DFT results

Pt on Si's site next to interstitial C in diamond cubic Si (Fd-3m) (charge -1, spin 1/2, about Cs symmetry, nucleus: Si with 1 C at 1.81 Å and 3 Si at 2.34 to 2.42 Å, 1.81 Å from the atom with the most spin) was studied in hybrid DFT (HSE06) (remark: the isotropic part lacks core polarization), where its smallest-magnitude principal value of the ²⁹Si hyperfine tensor equals 32.3 MHz, its ²⁹Si A-tensor principal component of second-largest magnitude equals 34.6 MHz and its largest-magnitude principal value of the ²⁹Si hyperfine tensor equals 34.7 MHz.
Silicon on the carbon site in 4H-silicon carbide (P6_3mc, no. 186) (4H polytype, charge +1, spin 1/2, on the quasi-cubic site of C, about C1 symmetry, nucleus: Si with 3 C at 1.85 to 1.87 Å and 1 Si at 2.22 Å, 2.22 Å from the atom with the most spin) was studied in hybrid DFT (HSE06) (remark: the isotropic part lacks core polarization), where its smallest-magnitude principal value of the ²⁹Si hyperfine tensor equals 15.7 MHz, its ²⁹Si A-tensor principal component of second-largest magnitude equals 17.0 MHz and its largest-magnitude principal value of the ²⁹Si hyperfine tensor equals -40.3 MHz.